First-principles data

## BiCdKCl6 (space group P312), neutral F in an interstitial position (F_i), 27-atom cell, from the pure elements
SevenNet-l3i5 (machine-learned potential) results
formation energy E_f: -1.6 eV